DFT results

Q: What does HSE give for the (100) surface of Ga2AlNP2 (space group I-4m2) (3.6 Å film)?
A: The computed band gap is 2.08 eV.

Task: estimate the HSE06@PBE result for a (10-10) film of CdSe (~11 Å thick, outermost Se replaced by S).
Answer: computed band gap 2.06 eV

Task: estimate the r²SCAN+rVV10 result for a (100) slab of tetragonal ZrPd2Cu (space group I4/mmm) (7.9 Å thick film).
Answer: computed band gap 0.00 eV

Q: What does r²SCAN give for a sheet of 4H-AgI (1 layer thick)?
A: The computed band gap is 2.54 eV.
In experiments on bulk AgI (cubic), the band gap is 2.8 eV.